Simulation summary

formula & symmetry & system & functional & remark & result \\
\hline
RhCp(CO) adsorbed on Si-terminated MnP-type RhSi(011) (axes b < a < c) & - & - & rev-vdW-DF2 & - & shortest adsorbate-to-substrate Rh–Si bond distance 2.42 Å; nearest-neighbour distance from adsorbate Rh to surface Rh 2.75 Å; shortest adsorbate-to-substrate C–Rh bond distance 2.06 Å; maximum Rh–C bond distance in the adsorbate 2.29 Å; longest C-C bond length in the adsorbate 1.44 Å; d_C–O of the adsorbed species 1.18 Å \\
WSi$_{2}$ & I4/mmm, tetragonal & $\mathrm{Ag_{i}}$ diffusion & RPBE on r2SCAN geometries & not checked against measurements; may not be converged with the cell's size & formation energy of the highest transition state for Ag migration, referenced to bulk Ag 9.49 eV \\
o-HfO$_{2}$ & Pca2$_{1}$, orthorhombic & $\mathrm{S_{i}}$ diffusion, path: the lowest for long-range travel along one line, charge -2 & PBEsol & not checked against measurements & activation barrier for hopping 0.95 eV \\
reaction 2 CoAl(s) + Co(CH2CHCH2)(CO)3(g) → Al2O3(s) + 3 Co(s) + 19/4 C(s) + 5/4 CH4(g) & - & - & optB88-vdW//rev-vdW-DF2 & this method missed its lab check, putting depositions too far uphill & reaction energy without zero-point or thermal corrections -11.23 eV; reaction free energy at 200 °C with each gas at 1 bar -10.52 eV; reaction free energy at 300 °C with each gas at 1 bar -10.37 eV; reaction free energy at 400 °C with each gas at 1 bar -10.21 eV \\